DFT-HSE06 predicts that the point defect Cl_{O} in cubic yttrium oxide (space group Ia3̄) (charge 0, spin 1/2, about C1 symmetry, nucleus: Y with 5 O at 2.18 to 2.44 Å and 1 Cl at 2.64 Å, with the most spin) (remark: hardly checked against measurements for such a metal; the orbital term is left out, and may be large; the isotropic part lacks core polarization) has a principal ⁸⁹Y hyperfine value (smallest in size) of -82.4 MHz, a principal ⁸⁹Y hyperfine value (middle in size) of -84.5 MHz and a principal ⁸⁹Y hyperfine value (largest in size) of -98.0 MHz.